Calculated properties

Cr8MgGa [P-1] was studied in GGA-PBEsol, where its mean density of states in a window of roughly ±0.4 eV centred on E_F equals 0.799 states/eV per atom, its Hill shear modulus equals 94.70 GPa, its VRH-averaged elastic modulus E equals 247.9 GPa, its Γ-point frequency of the computational cell's topmost phonon branch equals 407.4 cm-1, its ΔE_mix vs. I4/m Cr4Mg and I4/m Cr4Ga equals -2.794 meV/atom and its Poisson's ratio ν_H in the Hill approximation equals 0.309.
Within LDA, Ba2RuInO6 [Fm-3m] (+0.5% equibiaxial strain in (111)) (remark: not the ground state) is found to have a total magnetic moment per atom of 0.3 Bohr magnetons per atom.
SnGeO2 [P4mm] (-3% equibiaxial strain in (001)) was studied in LDA, where its calculated band gap E_g equals 0.0 eV.
CuAl2-type Ta2Ni (+2% equibiaxial strain in (100)) was studied in GGA-PBEsol, where its mean density of states in a window of roughly ±0.2 eV centred on E_F equals 0.973 states/eV per atom, its strain energy E_s equals 12.34 meV/atom and its mean biaxial stress (tension positive) equals 6.397 GPa.
Within HSE, Na3Hg2In3Te8 [P-4] (at 1.5 GPa) is found to have an a-axis lattice constant of 6.837 Å, a cell parameter along the c axis of 12.25 Å, a crystal density of 5.321 g/cm3, a mean nearest-neighbour distance of 2.818 Å, a shortest bond length from In to its first coordination sphere of 2.771 Å and a distance from indium to the furthest atom in its first coordination sphere of 2.774 Å.
ZnAu2Al [P4/mmm] was studied in HSE, where its E_form equals -0.3 eV atom⁻¹.
KNaCdTe2 [I-4m2] was studied in LDA, where its bulk modulus K equals 26 GPa.
Within HISS, MgAg2TiSe4 [I-4] is found to have a calculated band gap E_g of 2.5 eV.
Within LDA, RbKLi2Se2 [P4mm] (-3% biaxial strain in the (110) plane) is found to have an ε_s of 8.
Within GGA-PBEsol, Be2HgZnTe4 [Cm] is found to have an isotropic aggregate V_S of 2.019 km/s and a Debye temperature from elastic wave velocities of 225.1 K.
BiP3S2Te4 [R3m] was studied in r2SCAN+D3(BJ), where its lowest q = 0 optical phonon frequency ν_opt (minus sign if imaginary) equals -194.5 cm-1.
Sc6Sn2C [Fm-3m] was studied in r²SCAN, where its E_form equals -0.7 eV atom⁻¹.
Within rMS-RPBEl, PdPt5Ag2 [Immm] (+0.8% uniaxial strain along [001]) is found to have an average volume per atom of 15 Å³ per atom.
Within evGW0@r2SCAN, Cs2BiOF5 [I4mm] is found to have a calculated band gap E_g of 5.6 eV.
Na3InCl6 [R-3] was studied in HSE, where its calculated band gap E_g equals 5.1 eV.
Within GGA-PBEsol, Ba4SSe3 [P4/mmm] is found to have an orientationally averaged refractive index in the long-wavelength limit of 2.317.
Zr3WN4 [Pmm2] was studied in vdW-DF-C09, where its E_form equals -1.8 eV atom⁻¹.
KSc2BiO6 [R3] (at a pressure of 8 GPa) was studied in GW (G₀W₀@HSE06), where its calculated band gap E_g equals 3.7 eV.
Within GFN1-xTB (tight binding), Ag2SeI4 [I4/m] is found to have an average volume per atom of 34 Å³ per atom.
PbTiAlSnO6 [Pm] was studied in HSE, where its mean density of states in a window of roughly ±0.4 eV centred on E_F equals 0.149 states/eV per atom.
Cs2RbKI4 [Cmmm] was studied in GGA-PBEsol (remark: doubtful), where its direction-averaged hole mass m_h (harmonic mean) equals 1.046 m0.
Y3AgZn2 [P4/mmm] was studied in LDA, where its mean density of states in a window of roughly ±0.4 eV centred on E_F equals 0.902 states/eV per atom.
LiAl2S3I [Cm] was studied in r²SCAN, where its ε_s equals 6.
InAl2P2As [I-4m2] was studied in GGA-PBEsol, where its ε_s equals 12.